Crystal; Case; Theory; Remark; ¹⁷O quadrupolar coupling constant C_Q [MHz]
amorphous InGaZnO4 of low density (5.24 g/cm³); "O atom (bonded to 2 In and 1 Ga; 2.69 Å from the defect) at an O vacancy holding two H (charge 0; as two H on metals; the missing O was bonded to 2 In and 1 Ga; nearest metals Ga at 1.8 Å, In at 2.3 Å, In at 2.4 Å, Ga at 3.2 Å and Ga at 3.4 Å)"; LAK on r2SCAN geometries; "such values missed their lab check; a learned potential made the glass"; 3.58